Crystal  Case  Functional  Remark  Result
the reaction SiH3Cl* → SiH3* + Cl* on Si-terminated Mo3Si(110) precovered with 3.7 N(CH3)2 per nm²  1.35 nm² cell  harmonic transition-state theory on r2SCAN+rVV10//rev-vdW-DF2  the same calculation in rev-vdW-DF2 missed its lab check on clean surfaces' barriers; an adsorbed state may be short-lived; the layer rearranges into a higher form than its reference, and a lower one may exist; the search may have missed a lower arrangement of the layer  log₁₀ of the forward rate constant k$_f$ (s⁻¹) at 200 °C 8.3; log₁₀ of the forward rate constant k$_f$ (s⁻¹) at 300 °C 9.1; log₁₀ of the forward rate constant k$_f$ (s⁻¹) at 400 °C 9.6
CH$_3$OH* dissociation to CH$_2$OH* + H* on Cl/Ru(0001) with 5.9 Cl atoms/nm²  A = 1.02 nm²  harmonic transition-state theory on rev-vdW-DF2  this method missed its lab check on clean surfaces' barriers  log₁₀ of the forward rate constant k$_f$ (s⁻¹) at 200 °C 4.5; log₁₀ of the forward rate constant k$_f$ (s⁻¹) at 300 °C 5.8; log₁₀ of the forward rate constant k$_f$ (s⁻¹) at 400 °C 6.8; log10 of the backward rate constant in site⁻¹ s⁻¹ at 300 °C and unit coverages 7.6
the reaction SiCl4* → SiCl3* + Cl* on Si-terminated tetragonal MoSi2(112) precovered with 14.5 F per nm²  1.24 nm² cell  harmonic transition-state theory on r2SCAN+rVV10//rev-vdW-DF2  the same calculation in rev-vdW-DF2 missed its lab check on clean surfaces' barriers; the surface itself rearranges; the layer has a lower arrangement that the search missed; the saddle has no imaginary mode on a rigid slab; may include a further rebuilding of the surface; the saddle is mainly another motion than the bond's breaking; may be too fast, as any rise to the separated fragments isn't counted  log₁₀ of the forward rate constant k$_f$ (s⁻¹) at 200 °C -24.9; log₁₀ of the forward rate constant k$_f$ (s⁻¹) at 300 °C -18.6; log₁₀ of the forward rate constant k$_f$ (s⁻¹) at 400 °C -14.1
H$_2$* dissociation to 2 H* on Mo(110) pre-covered with 6.2 I atoms/nm²  A = 1.12 nm²  harmonic transition-state theory on r2SCAN+rVV10//rev-vdW-DF2  the same calculation in rev-vdW-DF2 missed its lab check on clean surfaces' barriers  log₁₀ of the forward rate constant k$_f$ (s⁻¹) at 200 °C 13.0; log₁₀ of the forward rate constant k$_f$ (s⁻¹) at 300 °C 13.1; log₁₀ of the forward rate constant k$_f$ (s⁻¹) at 400 °C 13.1; log10 of the backward rate constant in site⁻¹ s⁻¹ at 300 °C and unit coverages 3.5; log10 of the reactive sticking probability at 300 °C, assuming no blocking by the layer -0.2
the reaction Rh(acac)(cod)* + O* → Rh(acac)* + cyclo[CH(O)CH2CH2CHCHCH2CH2CH]* on Rh(100)  acac: acetylacetonate, cod: 1,5-cyclooctadiene  harmonic transition-state theory on r2SCAN+rVV10//rev-vdW-DF2  the same calculation in rev-vdW-DF2 missed its lab check on barriers; close to its periodic image, so may depend on the cell's size; only an estimate, as no saddle converged  log10 of the forward rate constant in s⁻¹ at 200 °C, per site at unit coverages -11.9; log10 of the forward rate constant in s⁻¹ at 300 °C, per site at unit coverages -7.6; log10 of the forward rate constant in s⁻¹ at 400 °C, per site at unit coverages -4.5; log10 of the backward rate constant in site⁻¹ s⁻¹ at 300 °C and unit coverages -4.9
the reaction SiH2Cl2* → SiH2Cl* + Cl* on Si-terminated TaSi2(10-12) precovered with 7.9 Br per nm²  1.53 nm² cell  harmonic transition-state theory on RPBE//rev-vdW-DF2  the surface itself rearranges; an adsorbed state may be short-lived; it may split as it lands; the layer has a lower arrangement that the search missed; the layer rearranges into a higher form than its reference, and a lower one may exist; may include a further rebuilding of the surface; only an estimate, as no saddle converged; the reactant is unbound in this method, so this means little  log₁₀ of the forward rate constant k$_f$ (s⁻¹) at 200 °C -25.8; log₁₀ of the forward rate constant k$_f$ (s⁻¹) at 300 °C -19.5; log₁₀ of the forward rate constant k$_f$ (s⁻¹) at 400 °C -15.0
the reaction CH3NC* → CH3N* + C* on Sc/Si-terminated ScSi(010) (axes c < a < b)  -  harmonic transition-state theory on RPBE//rev-vdW-DF2  -  log₁₀ of the forward rate constant k$_f$ (s⁻¹) at 200 °C -0.5; log₁₀ of the forward rate constant k$_f$ (s⁻¹) at 300 °C 1.8; log₁₀ of the forward rate constant k$_f$ (s⁻¹) at 400 °C 3.4; log10 of the backward rate constant in site⁻¹ s⁻¹ at 300 °C and unit coverages 9.4
reaction SiH$_3$OCH$_3$* → SiH$_2$OCH$_3$* + H* on Si-terminated ZrSi$_2$(021) (axes c < a < b)  -  harmonic transition-state theory on rev-vdW-DF2  this method missed its lab check on barriers  log₁₀ of the forward rate constant k$_f$ (s⁻¹) at 200 °C 11.1; log₁₀ of the forward rate constant k$_f$ (s⁻¹) at 300 °C 11.6; log₁₀ of the forward rate constant k$_f$ (s⁻¹) at 400 °C 11.9; log10 of the backward rate constant in site⁻¹ s⁻¹ at 300 °C and unit coverages 1.2; log10 of the probability of reaction per surface impingement from the gas at 300 °C -0.1
SiH$_2$Cl$_2$* → SiHCl$_2$* + H* on Si-terminated CoSi$_2$(111) with 3.4 EtCp nm⁻² preadsorbed  A = 1.49 nm²  harmonic transition-state theory on RPBE//rev-vdW-DF2  the layer has a lower arrangement that the search missed; the barrier may be too high, as the path starts above the reactants' lowest state; DFT didn't follow the whole path; the reactant is unbound in this method, so this means little  log₁₀ of the forward rate constant k$_f$ (s⁻¹) at 200 °C 2.8; log₁₀ of the forward rate constant k$_f$ (s⁻¹) at 300 °C 4.3; log₁₀ of the forward rate constant k$_f$ (s⁻¹) at 400 °C 5.3
the reaction AlH2I* → AlHI* + H* on Al-terminated NiAl(100)  -  harmonic transition-state theory on rev-vdW-DF2  this method missed its lab check on barriers  log₁₀ of the forward rate constant k$_f$ (s⁻¹) at 200 °C 9.4; log₁₀ of the forward rate constant k$_f$ (s⁻¹) at 300 °C 10.2; log₁₀ of the forward rate constant k$_f$ (s⁻¹) at 400 °C 10.7; log10 of the backward rate constant in site⁻¹ s⁻¹ at 300 °C and unit coverages 8.9; log10 of the probability of reaction per surface impingement from the gas at 300 °C 0.0
decomposition of Si$_3$H$_8$* into SiH$_3$SiH$_2$SiH$_2$* and H* over Si-terminated C54 TiSi$_2$(111) with CH$_3$ preadsorbed at 10.3 × 10¹⁴ cm⁻²  A = 1.36 nm²  harmonic transition-state theory on r2SCAN+rVV10//rev-vdW-DF2  the same calculation in rev-vdW-DF2 missed its lab check on clean surfaces' barriers; the surface itself rearranges; it may split as it lands; the layer has a lower arrangement that the search missed; the layer rearranges into a lower form than its reference; may include a further rebuilding of the surface; the barrier may be too low, as DFT didn't follow the whole path  log₁₀ of the forward rate constant k$_f$ (s⁻¹) at 200 °C -6.3; log₁₀ of the forward rate constant k$_f$ (s⁻¹) at 300 °C -3.1; log₁₀ of the forward rate constant k$_f$ (s⁻¹) at 400 °C -0.9
reaction Ir(MeCp)(cod)* + O* → Ir(cod)* + cyclo[C(CH3)(O)CHCHCHCH]* on Ir(111) precovered with 5.0 O per nm²  1.61 nm² cell, cod: 1,5-cyclooctadiene  harmonic transition-state theory on r2SCAN+rVV10//rev-vdW-DF2  the same calculation in rev-vdW-DF2 missed its lab check on clean surfaces' barriers; the barrier may be too high, as the path starts above the reactants' lowest state; the path may rise further; only an estimate, as no saddle converged; may be too fast, as any rise to the separated fragments isn't counted  log10 of the forward rate constant in s⁻¹ at 200 °C, per site at unit coverages -11.7; log10 of the forward rate constant in s⁻¹ at 300 °C, per site at unit coverages -7.4; log10 of the forward rate constant in s⁻¹ at 400 °C, per site at unit coverages -4.3
reaction Hf(N(CH3)2)3Cp(NH)* → Hf(HN(CH3)2)(N(CH3)2)2CpN* on Hf/N-terminated HfN(100)  -  harmonic transition-state theory on optB88-vdW//rev-vdW-DF2  the same calculation in rev-vdW-DF2 missed its lab check on barriers  log₁₀ of the forward rate constant k$_f$ (s⁻¹) at 200 °C -15.1; log₁₀ of the forward rate constant k$_f$ (s⁻¹) at 300 °C -9.9; log₁₀ of the forward rate constant k$_f$ (s⁻¹) at 400 °C -6.3; log10 of the reverse rate coefficient in s⁻¹ at 300 °C -2.6
surface reaction cyclo[CH$_2$CH$_2$CHCHCH$_2$CHCHCH](ads) → cyclo[CCHCH$_2$CH$_2$CHCHCH$_2$CH](ads) + H(ads) on Pt(111)  -  harmonic transition-state theory on rev-vdW-DF2  this method missed its lab check on barriers  log₁₀ of the forward rate constant k$_f$ (s⁻¹) at 200 °C 7.5; log₁₀ of the forward rate constant k$_f$ (s⁻¹) at 300 °C 8.5; log₁₀ of the forward rate constant k$_f$ (s⁻¹) at 400 °C 9.2; log10 of the backward rate constant in site⁻¹ s⁻¹ at 300 °C and unit coverages 7.5
the reaction cyclo[CH(O)CHCHCHCHCH]* + O* → cyclo[CCHCH(O)CHCHCH]* + OH* on W(110)  -  harmonic transition-state theory on rev-vdW-DF2  this method missed its lab check on barriers  log10 of the forward rate constant in s⁻¹ at 200 °C, per site at unit coverages -2.2; log10 of the forward rate constant in s⁻¹ at 300 °C, per site at unit coverages 0.5; log10 of the forward rate constant in s⁻¹ at 400 °C, per site at unit coverages 2.4; log10 of the backward rate constant in site⁻¹ s⁻¹ at 300 °C and unit coverages 7.0
AlH(CH$_3$)$_2$* → AlH(CH$_3$)* + CH$_3$* on the (111) face of Al$_3$Sc, Al/Sc-terminated, with 8.6 Br nm⁻² preadsorbed  A = 1.16 nm²  harmonic transition-state theory on r2SCAN+rVV10//rev-vdW-DF2  the same calculation in rev-vdW-DF2 missed its lab check on clean surfaces' barriers; no saddle, and the path may rise further  log₁₀ of the forward rate constant k$_f$ (s⁻¹) at 200 °C -1.7; log₁₀ of the forward rate constant k$_f$ (s⁻¹) at 300 °C 1.3; log₁₀ of the forward rate constant k$_f$ (s⁻¹) at 400 °C 3.3; log10 of the reactive sticking probability at 300 °C, assuming no blocking by the layer -8.9
reaction Ru(Me-amd)2(CO)2* + H* → Ru(Me-amd)(CO)2* + HMe-amd* on Al/Ru-terminated RuAl(110)  HMe-amd: N,N'-dimethylacetamidine, Me-amd: N,N'-dimethylacetamidinate  harmonic transition-state theory on optB88-vdW//rev-vdW-DF2  the same calculation in rev-vdW-DF2 missed its lab check on barriers; only an estimate, as no saddle converged  log10 of the forward rate constant in s⁻¹ at 200 °C, per site at unit coverages 3.9; log10 of the forward rate constant in s⁻¹ at 300 °C, per site at unit coverages 5.9; log10 of the forward rate constant in s⁻¹ at 400 °C, per site at unit coverages 7.2; log10 of the backward rate constant in site⁻¹ s⁻¹ at 300 °C and unit coverages 2.7
reaction Mo(NH2)Cp2* + H* → Mo(NH2)(Cp)* + CpH* on Mo/N-terminated β-Mo2N(001)  -  harmonic transition-state theory on rev-vdW-DF2  this method missed its lab check on barriers; an adsorbate's ring lies on the surface, and has nearly left its metal; only an estimate, as no saddle converged  log10 of the forward rate constant in s⁻¹ at 200 °C, per site at unit coverages -9.3; log10 of the forward rate constant in s⁻¹ at 300 °C, per site at unit coverages -5.4; log10 of the forward rate constant in s⁻¹ at 400 °C, per site at unit coverages -2.7
reaction Cu(Me-amd)* → Cu* + Me-amd* on Al-terminated θ-CuAl2(001) precovered with 21.9 Cu per nm²  1.46 nm² cell, Me-amd: N,N'-dimethylacetamidinate  harmonic transition-state theory on r2SCAN+rVV10//rev-vdW-DF2  the same calculation in rev-vdW-DF2 missed its lab check on clean surfaces' barriers; the surface itself rearranges; the layer rearranges into a lower form than its reference; an adsorbed state may be short-lived; the layer has a lower arrangement that the search missed; the barrier may be too high, as the path starts above the reactants' lowest state; counts from the reactant's rearranged layer; the top may be too high, as its layer is in a higher form than the reactant's; the layer is metastable; may be too fast, as any rise to the separated fragments isn't counted  log₁₀ of the forward rate constant k$_f$ (s⁻¹) at 200 °C 6.0; log₁₀ of the forward rate constant k$_f$ (s⁻¹) at 300 °C 7.3; log₁₀ of the forward rate constant k$_f$ (s⁻¹) at 400 °C 8.1
elementary step SiH$_3$Cl* → SiH$_3$* + Cl* on the Si termination of NbSi$_2$(10$\bar{1}$2) at 16.3 nm⁻² F precoverage  A = 1.53 nm²  harmonic transition-state theory on rev-vdW-DF2  this method missed its lab check on clean surfaces' barriers; the surface itself rearranges; an adsorbed state may be short-lived; it may split as it lands; the layer has a lower arrangement that the search missed; the barrier may be too high, as the path starts above the reactants' lowest state; the saddle has no imaginary mode on a rigid slab; the layer rearranges into a higher form than its reference, and a lower one may exist; may include a further rebuilding of the surface  log₁₀ of the forward rate constant k$_f$ (s⁻¹) at 200 °C -26.2; log₁₀ of the forward rate constant k$_f$ (s⁻¹) at 300 °C -19.9; log₁₀ of the forward rate constant k$_f$ (s⁻¹) at 400 °C -15.4
surface decomposition of CH$_3$CCH* to CH$_2$CCH* + H* on the Al termination of Ni$_2$Al$_3$(10$\bar{1}$1)  -  harmonic transition-state theory on optB88-vdW//rev-vdW-DF2  the same calculation in rev-vdW-DF2 missed its lab check on barriers  log₁₀ of the forward rate constant k$_f$ (s⁻¹) at 200 °C 1.7; log₁₀ of the forward rate constant k$_f$ (s⁻¹) at 300 °C 3.7; log₁₀ of the forward rate constant k$_f$ (s⁻¹) at 400 °C 5.0; log10 of the backward rate constant in site⁻¹ s⁻¹ at 300 °C and unit coverages 1.9; log10 of the probability of reaction per surface impingement from the gas at 300 °C 0.0
elementary step Al(N(CH$_3$)$_2$)3* + ZrCl$_4$* → Al(N(CH$_3$)$_2$)3Cl* + ZrCl$_3$* over the Al-terminated D023 ZrAl$_3$(110) slab  -  harmonic transition-state theory on r2SCAN+rVV10//rev-vdW-DF2  the same calculation in rev-vdW-DF2 missed its lab check on barriers  log10 of the forward rate constant in s⁻¹ at 200 °C, per site at unit coverages -2.7; log10 of the forward rate constant in s⁻¹ at 300 °C, per site at unit coverages 0.2; log10 of the forward rate constant in s⁻¹ at 400 °C, per site at unit coverages 2.3; log10 of the backward rate constant in site⁻¹ s⁻¹ at 300 °C and unit coverages 9.4